Simulation summary

r2SCAN+SOC predicts that a neutral Ir interstitial in Ca3Ir2Ga in R-3c (24-atom cell, from the pure elements) (remark: doubtful: it includes the strain energy of another functional's geometry) has an E_form of -0.05 eV. PBEsol predicts that neutral B in an interstitial position (B_i) in Au7Cu2 in P-62m (Au-rich environment, 27 atoms per supercell) (remark: doubtful) has an E_form of 1.16 eV. MACE-MPA-0+D3(BJ) (machine-learned potential) gives a neutral missing Ga atom (v_Ga) in ordered In0.5Ga0.5S0.5Se0.5 in C2/m (supercell size: 24 atoms, reference: pure elements) an E_form of 2.44 eV. LDA gives a neutral Ni antisite on the Co site (Ni_Co) in NbCo4Ni in F-43m (supercell size: 24 atoms, reference: pure elements) (remark: doubtful: it includes the strain energy of another functional's geometry) an E_form of -0.10 eV. HSE06 predicts that a neutral Mg antisite on the La site (Mg_La) in MgLaRh4 in F-43m (supercell size: 24 atoms, reference: pure elements) (remark: doubtful: it includes the strain energy of another functional's geometry) has an E_form of 1.43 eV. r²SCAN gives a neutral missing Sb atom (v_Sb) (site 1 of 3) in MgLa2Ni3Sb4 in P-4m2 (supercell size: 30 atoms, reference: pure elements) an E_form of 1.27 eV. PBEsol gives a neutral Y vacancy in Y2GaSi2 in P4/mbm (30-atom cell, from the pure elements) (remark: doubtful) an E_form of 3.54 eV. r²SCAN predicts that a neutral missing Sr atom (v_Sr) in SrFe2PAs in I4mm (supercell size: 25 atoms, reference: pure elements) has an E_form of 3.10 eV. MS-PBEl gives a neutral Ir vacancy in W2IrRh in I4/mmm (32-atom cell, from the pure elements) (remark: doubtful: it includes the strain energy of another functional's geometry) an E_form of 4.35 eV. rev-vdW-DF2 gives a neutral missing N atom (v_N) in Y4N2S2Se in C2/m (supercell size: 27 atoms, reference: pure elements) (remark: doubtful: it includes the strain energy of another functional's geometry) an E_form of 3.63 eV. r²SCAN gives a neutral P antisite on the In site (P_In) (next to 4 P) in In2Al4P5Sb in P3m1 (supercell size: 36 atoms, reference: pure elements) an E_form of 2.58 eV. mBEEF predicts that a neutral Ti antisite on the Ru site (Ti_Ru) (site 2 of 2) in TiRu3O8 in P2/m (supercell size: 48 atoms, reference: pure elements) (remark: doubtful: it includes the strain energy of another functional's geometry) has an E_form of -5.42 eV. PET-OMAD-S (machine-learned potential) predicts that a neutral Zr vacancy (site 1 of 3) in Zr5Ge3 in Fmmm (32-atom cell, Ge-rich) has an E_form of 0.90 eV. PET-OMAD-S (machine-learned potential) predicts that a neutral Rh vacancy in CaLaRh2 in P4/mmm (32-atom cell, from the pure elements) has an E_form of 0.18 eV. PBEsol predicts that a neutral Zr antisite on the Mg site (Zr_Mg) (14-fold site) in Mg3ZrCu4 in R-3m (supercell size: 32 atoms, reference: pure elements) has an E_form of 0.09 eV. PBEsol gives a neutral Cr antisite on the Pd site (Cr_Pd) in CrPd4Au4 in I4/mmm (supercell size: 27 atoms, reference: pure elements) (remark: not the ground state) an E_form of 0.63 eV. PBEsol gives a neutral Sb antisite on the Ga site (Sb_Ga) (site 2 of 6) in Ga6AlAsSb6 in R3m (supercell size: 42 atoms, reference: pure elements) an E_form of 1.82 eV. PET-OMAD-S (machine-learned potential) gives a neutral missing Sc atom (v_Sc) (11-fold site) in Sc6PdSi2 in P31m (supercell size: 27 atoms, reference: pure elements) an E_form of 2.31 eV. HSE06 gives a neutral Pt-on-Ir antisite in ZrIr2Pt in P4/mmm (32-atom cell, from the pure elements) (remark: doubtful: it includes the strain energy of another functional's geometry) an E_form of -0.38 eV. LDA predicts that a neutral Na vacancy (site 2 of 2) in KNa2BiBr6 in R3 (30-atom cell, from the pure elements) (remark: doubtful: it includes the strain energy of another functional's geometry) has an E_form of 4.25 eV. HSE06 gives neutral interstitial Sr (Sr_i) in LiSrCrF6 in P312 (supercell size: 27 atoms, reference: pure elements) (remark: doubtful: it includes the strain energy of another functional's geometry) an E_form of -0.79 eV. r²SCAN predicts that neutral interstitial Se (Se_i) in Ca2LaSe3 in P-3m1 (supercell size: 24 atoms, reference: pure elements) has an E_form of 1.06 eV. PBEsol gives a neutral Mg antisite on the Ag site (Mg_Ag) in Mg4RhPd2Ag in R-3m (supercell size: 32 atoms, reference: pure elements) an E_form of 0.50 eV. PBEsol predicts that a neutral missing Fr atom (v_Fr) (6-fold site) in Fr3LuF6 in I4/m (supercell size: 30 atoms, reference: pure elements) has an E_form of 5.59 eV.